HfO2 on Si(001), O atom (bonded to 1 Si at 1.63 Å and 1 Hf at 2.08 Å with an angle of 131°; 2.0 Å from the defect's centre; 0.9 Å into the amorphous HfO2 from the interface) at a Si vacancy (charge 0; 0.4 Å into the Si from the interface) in a stack by HSE06 (remark: one small model of the interface) => IAO partial charge on O in the ground state -0.88 e
TiAl [P4/mmm], free-standing 1.16 nm thick (111) film, indices of the four-atom cell, 5 atomic layers, 300 K, current along [11-2] by PBEsol on rescaled r2SCAN geometries (remark: not checked against measurements) => width-normalized ballistic conductance 7.46 G₀/nm, ballistic conductance per unit cross-sectional area 0.503 ×10¹⁵ S/m², Sharvin conductance per unit area relative to the bulk value 0.598, conductivity ratio σ/σ_bulk assuming equal, constant relaxation times 0.366, percentage of ballistic conductance carried by majority-spin electrons 55 %
VN [P-6m2, #187], Si dissolved, rich limits set by the pure elements or spontaneous vacancies, ignoring other compounds by PBEsol on r2SCAN geometries (remark: the same calculation in r2SCAN missed its lab check; this route is in doubt) => activation energy for V-vacancy-mediated diffusion at equilibrium under V-rich conditions, referenced to the most stable site 7.02 eV, equilibrium activation energy for diffusion by the N vacancy mechanism, relative to its most stable site (V-rich limit) 4.74 eV, equilibrium activation energy for diffusion by the V vacancy mechanism, relative to its most stable site (N-rich limit) 4.26 eV, equilibrium activation energy for diffusion by the N vacancy mechanism, relative to its most stable site (N-rich limit) 13.01 eV
amorphous In-Zn oxide (In:Zn = 1:2), O atom (neighbours Zn at 2.05 Å (which has 5 O), Zn at 2.08 Å (4 O), Zn at 2.09 Å (4 O), Zn at 2.11 Å (5 O), Zn at 2.36 Å (6 O)), defect-free, quenched sample 3, 1 eV broadening, energy scale calibrated to ZnO's measured peak by r2SCAN with a full core hole (remark: not checked against measurements; a learned potential made the glass) => σ_peak (O K-edge absorption, 1st of 3 peaks) 1.45 Mb, σ_peak (O K-edge, 2nd of 3 peaks) 0.65 Mb, σ_abs at the 3rd of 3 O K-edge peaks 0.38 Mb
dimerized Ge(100)-(2×1) with one terminal Ge-H bond per dimer atom, etch step (*Ge)2(*GeH)Ge• + F2(g) → (*Ge)2(*GeH)GeF + F(g) (the dangling bond taking F from F2), 1.28 nm² cell by HSE06-D3(BJ)//r2SCAN+rVV10 (remark: not checked against measurements; other bonds change too) => energy of reaction for infinitely separated reactants and products -3.23 eV, ΔE_rxn from isolated reactants to adsorbed products (before desorption) -6.39 eV, desorption energy of the gas-phase product 3.15 eV
WC [P-6m2], Bi migration by the vacancy mechanism, on W's site, paired with a vacancy of W by RPBE on r2SCAN geometries (remark: not checked against measurements) => solute–vacancy binding energy (positive = attractive) 1.43 eV
the gas-phase abstraction Rh(EtCp)(cod) + OH → Rh(cyclo[CH2CH2CHCHCH2CHCHCH])(EtCp) + H2O, cod: 1,5-cyclooctadiene by transition-state theory with Eckart tunneling on r2SCAN-D4//ωB97X-D3(BJ) (remark: not checked against measurements) => log₁₀[k∞(100 °C)/(cm³ molec⁻¹ s⁻¹)] -10.4, log₁₀[k∞(200 °C)/(cm³ molec⁻¹ s⁻¹)] -10.9, log₁₀[k∞(300 °C)/(cm³ molec⁻¹ s⁻¹)] -11.2, log₁₀[k∞(400 °C)/(cm³ molec⁻¹ s⁻¹)] -11.4
peroxyacetic acid/HF oxidation of the Ge-Ge bond in Ge(OH)3-GeH3, a cluster model of germanium, in water, 3 further explicit waters, etchant at 1 mol/L, its parts already together, multistep oxidation by ωB97M-V/C-PCM//B3LYP-D4 (remark: this method missed its lab check) => ΔG(separated reactants → adduct IM3) at 25 °C 32.6 kJ/mol, Gibbs energy of the fourth transition state relative to the separated reactants (Ge-O forms, Ge-Ge breaks, O-O breaks and H transfer, 25 °C) 92.5 kJ/mol, Gibbs free energy of the product complex relative to the separated reactants at 25 °C -369.0 kJ/mol
rhombohedral LaAlO3 [R-3c], Mg on Al's site next to Si on Al's site, charge 0, atom: Si with 6 O at 1.75 to 1.83 Å, part of the defect by r2SCAN ΔSCF (remark: such values missed their lab check; the frozen core may make Si's shifts 10 to 20% too large) => Si 2p core-level binding energy shift relative to substitutional Si on the Al site in charge state +1 -0.21 eV, Si 2p initial-state CLS vs. Si_Al (q = +1) -0.22 eV, final-state screening term in ΔEB(Si 2p) relative to Si_Al(q = +1) 0.01 eV
amorphous oxide of Ga and Zn in the atomic ratio 5:1, O atom (bonded to 3 Ga and 1 Zn at 1.89 to 2.07 Å), defect-free, quenched sample 3 by LAK on r2SCAN geometries (remark: such values missed their lab check; a learned potential made the glass; the sign means little, as η is near 1) => ¹⁷O NMR quadrupolar coupling parameter C_Q -2.37 MHz
bare C54-TiSi2(001), Cl atom (bonded to Mo) of intact adsorbed MoOCl4, coverage 0.64 per nm² by RPBE ΔSCF on r2SCAN+rVV10 geometries (remark: not checked against measurements; the thin slab distorts; the surface is metastable, as it has a lower form; partly dissociated, with a bond stretched by over 18%; at best metastable, as a reacted form is lower; a charge-transfer final state, so the main line may lie higher) => Cl 2p3/2 binding energy shift relative to Cl bonded to Mo in gas-phase MoOCl4 (work function of the adsorbate-free surface added) -4.91 eV
the reaction cyclo[CH2CH2CH2CH2CH2CH2CHCH]* → cyclo[CH2CH2CH2CHCH2CH2CHCH]* + H* on Rh(100) by harmonic transition-state theory on rev-vdW-DF2 (remark: this method missed its lab check on barriers) => decadic logarithm of the forward rate coefficient in s⁻¹ at 200 °C 7.3, decadic logarithm of the forward rate coefficient in s⁻¹ at 300 °C 8.1, decadic logarithm of the forward rate coefficient in s⁻¹ at 400 °C 8.8, log10 of the reverse rate constant in s⁻¹ at 300 °C, per site at unit coverages 7.5, log10 of the fraction of gas-phase collisions with the surface that lead to reaction at 300 °C 0.0